| compound | space group | method | remark | mixing energy relative to SrCa3Pd4 and SrCa3Ag4 in the P4/mmm structure [meV per atom] |
|---|---|---|---|---|
| SrCa3Ag2Pd2 | P-4m2 | GGA-PBEsol | doubtful | -7.625 |